formula; functional; remark; result
Ta(100)/ZnF2(100) Schottky contact; r2SCAN+rVV10 with HSE06 band edges; this method failed a lab check: a barrier's change between two metals on one substrate; "n-SBH 1.86 eV; p-SBH 4.29 eV"
AlxGa1−xN (x = 0.25)/InxGa1−xN (x = 0.125) heterojunction, pseudomorphic on GaN(10−10); HSE06 + spin-orbit coupling; this method failed a lab check: barrier for holes; valence band offset E_v(Al0.25Ga0.75N) − E_v(In0.125Ga0.875N) -0.307 eV